Computed values

an O dangling bond (backed by one Si) near the interface of SiO2 on Si0.5Ge0.5(001) strained to Si, 5.3 Å into the amorphous SiO2 from interface 1, total charge 0, reaction: O-H + H′2 → O-H′ + HH′
functional: DFT-r2SCAN
remark: one path at one site in one model; the products have a lower arrangement; the same calculation in HSE06 missed its lab check
final-state energy minus the summed energies of the separate neutral passivated site and gas-phase H2 molecule: 0.06 eV